Computed values

crystal  system  method  remark  Ta 4f chemical shift with respect to TaF$_{5}$ vapour (solid's binding energy from the Fermi level, vapour's from the vacuum level) [eV]  shift in Ta 4f binding energy from its average over the electrode's interior tantalum atoms [eV]
amorphous HfO$_{2}$ capacitor with TaN(001) electrodes  Ta atom (bonded to 1 O at 2.13 Å, 5 N at 2.22 to 2.30 Å and 1 Ta at 2.80 Å; in the electrode's outer plane) in a stack  r2SCAN ΔSCF  atoms' shifts narrowly missed their lab check; one small model of the interface  -11.86  -0.10